Calculated properties

Calculations on In3Ga2AsSb4 in R3m with SG4 yield an energy of formation of 0.0 eV per atom. With v2-sregTM, we obtain for CrIr<sub>3</sub> in Pm-3m (+1.5% biaxial strain in the (110) plane) a density of states within about 0.2 eV of the Fermi level of 0.727 states/eV per atom, a mean Fermi velocity of 5.478 10⁵ m/s, a spin polarisation near the Fermi level of 42.57 % and a largest spin moment on one atom of 2.053 μB. With PBEsol, we obtain for Hf<sub>2</sub>TiC<sub>2</sub> in R-3m a resistivity times mean free path, ρλ (in the basal plane) of 15.54 10⁻¹⁶ Ω m², a resistivity times mean free path, ρλ (along c) of 28.95 10⁻¹⁶ Ω m², a Poisson's ratio (Hill average) of 0.266, a longitudinal speed of sound in a polycrystal of 5.266 km/s, a transverse speed of sound in a polycrystal of 2.973 km/s and an elastic Debye temperature of 412.7 K. With r2SCAN, we obtain for LaInSi<sub>2</sub> in P-3m1 a density of states within about 0.4 eV of the Fermi level of 0.315 states/eV per atom.